DFT results

[PBEsol] Cd5HgS4Se2 in P3m1, no. 156 (remark: doubtful: the gap is so narrow that the bands may be inverted): harmonic mean of the directional hole effective masses = 0.150 m_e
[r2SCAN] Zn2Ga3AlIn2 in Immm, no. 71: ρ_calc = 6.593 g/cm3, nearest-neighbor distance averaged over all atoms = 2.933 Å
[HSE06] NaAlSiO4 in I-4, no. 82, with the lattice vectors of AgAlSiO4: theoretical band gap = 6.61 eV
[WC] Sr2Zn3Ga4Si in P-4m2, +1.6% biaxial strain in the (001) plane: theoretical band gap = 0.00 eV
[r2SCAN] SrNi2GaAl in I-4m2: formation energy from the elements = -0.32 eV per atom
[r2SCAN] L11 PtCu in R-3m, -1.6% biaxial strain in the (10-10) plane: D(E) averaged from about 0.2 eV below to about 0.2 eV above EF = 0.399 states/eV per atom, Fermi velocity averaged over the Fermi surface = 7.775 10⁵ m/s, strain energy = 8.355 meV per atom, avg. in-plane stress (+ = tension) = -6.132 GPa
[PBEsol] Sr2AgO2Cl in R-3m, no. 166: compression modulus = 55 GPa
[HSE06] Ag2SiS3 in Cmc21, no. 36: formation energy from the elements = -0.46 eV per atom
[HSEsol+SOC] RbRhS2 in R3m: mean atomic volume = 20.3 Å³/atom
[RS-DDH] C10H15N3S8 in P1: theoretical smallest valence-to-conduction band gap at the same k-point = 3.647 eV
[HSE06] Fe4S5 in Cmcm, no. 63: D(E) averaged from about 0.4 eV below to about 0.4 eV above EF = 0.228 states/eV per atom, spin polarization near EF = 65.49 %
[HSE06] SrCaMg4O6 in C2/m, no. 12: lattice parameter along the a axis = 5.263 Å, length of lattice vector b = 10.50 Å, lattice constant c = 5.263 Å, ρ_calc = 3.760 g/cm3, nearest-neighbor distance averaged over all atoms = 2.102 Å, β (conventional cell) = 102.9 deg